Calculated properties

Ba2SrTi3O9 (No. 65), at a pressure of 16 GPa
functional: PBE+U
electron effective mass m*: 0.60 m0

Cd2MgMoO6 (No. 87)
functional: DFT (LDA)
remark: doubtful
electron effective mass m*: 0.34 m0

Zr2TiGeO8 (No. 8), at a pressure of 5 GPa
functional: LAK
electron effective mass m*: 1.85 m0

ScAl3O6 (No. 8), +3.6% (100) biaxial strain, out-of-plane dimension fixed
functional: DFT-r2SCAN
electron effective mass m*: 1.03 m0

α-Ga4GeO8
functional: DFT-PBEsol
electron effective mass m*: 0.26 m0

ordered Sn0.5Ge0.5O2 (No. 14), biaxially strained by -0.5% in the (001) plane
functional: DFT-PBE
electron effective mass m*: 0.18 m0

GeC (R-3m), at 6 GPa
functional: PBE+D3(BJ)
remark: doubtful: the gap is so narrow that the bands may be inverted
electron effective mass m*: 0.25 m0

GaAl2B2N5 (No. 160), constrained to the InAl2B2N5 lattice
functional: DFT-r2SCAN
electron effective mass m*: 0.41 m0

In3AlPAs3 (No. 160), biaxially strained by -0.75% in the (0001) plane
functional: PBE+D3(BJ)
electron effective mass m*: 0.04 m0

ordered Ga0.5Al0.5Sb (No. 8), -1.6% strain applied along the [001] axis
functional: r2SCAN+rVV10
electron effective mass m*: 0.13 m0

HgSiCS (No. 156)
functional: DFT-r2SCAN
remark: doubtful
electron effective mass m*: 0.28 m0

ordered ZnS0.625Se0.375 (No. 156), biaxially strained by +1% in the (0001) plane
functional: DFT-PBEsol
electron effective mass m*: 0.14 m0